Sr4SbTe2Cl (I4/mmm), +2.4% biaxial strain in the (100) plane, other dimensions held; GLLB-SC; calculated band gap: 2.94 eV
AgLaTe2 (P2_12_12_1, #19); MACE-MPA-0+D3(BJ) (machine-learned potential); elastic Debye temperature: 177.9 K
ZnRh4Mg2Si (P4/mmm, #123); MACE-MPA-0 (machine-learned potential); lowest optical phonon at the zone centre (negative if imaginary): 118.1 cm⁻¹
GaRhRuSc (F-43m, #216); HISS (remark: without LO-TO splitting); top optical phonon: 267 cm⁻¹
BiAgNa2 (Cmcm, #63); GGA-PBEsol; hole mass (harmonic mean over directions): 0.321 m_e; shear modulus (Hill average): 13.87 GPa; Young's modulus (Hill average): 35.01 GPa; Poisson's ratio (Hill average): 0.262; longitudinal speed of sound in a polycrystal: 2.766 km/s
NbS (P-6m2, #187), under biaxial strain of -2% in the (10-10) plane; HSE06; lowest optical phonon at the zone centre (negative if imaginary): 390.9 cm⁻¹
Mo2WO8 (P-3m1, #164), under biaxial strain of -1.5% in the (0001) plane; r²SCAN+rVV10; density of states within about 0.4 eV of the Fermi level: 0.256 states/eV per atom; energy relative to the unstrained cell: 3.145 meV/atom; mean in-plane stress, positive in tension: -2.219 GPa
AlRh3Ca2 (R-3m, #166); OFR2; density of states within about 0.2 eV of the Fermi level: 0.505 states/eV per atom
CdRh5 (P4/mmm, #123); PET-OMat-S (machine-learned potential); highest zone-centre vibration of the computed cell: 218.3 cm⁻¹
TlYTe2 (R3m), on the lattice of TlBiTe2; HSE06; lowest optical phonon at the zone centre (negative if imaginary): 39.28 cm⁻¹
Zn2RbCsI6 (Cm, #8); GGA-PBEsol (remark: doubtful: it relaxed to a cell whose proportions differ from the given one's by over 8%); mean electronic relative permittivity: 3.791; long-wavelength refractive index (mean over directions): 1.947
LuRb3Br6 (R-3, #148); GGA-PBEsol; mean electronic relative permittivity: 2.799; long-wavelength refractive index (mean over directions): 1.673; birefringence (extraordinary less ordinary index): 0.017
AuBa2O2I (R-3m, #166); HSE06; calculated smallest direct gap: 3.467 eV
SrTiP2O8 (P-3); HISS+SOC (remark: without LO-TO splitting); top optical phonon: 1262 cm⁻¹
Ga2InN3 (I-4m2, #119); r²SCAN; lattice constant a: 3.290 Å; lattice constant c: 14.12 Å; density: 6.439 g/cm³; mean distance to the nearest neighbour: 1.996 Å; shortest distance from N to its first shell of neighbours: 1.966 Å; longest distance from N to its first shell of neighbours: 2.138 Å
Ga2CuLiSe2S2 (C2, #5), under biaxial strain of -2.4% in the (010) plane; r²SCAN; energy relative to the unstrained cell: 5.714 meV/atom; mean in-plane stress, positive in tension: -1.903 GPa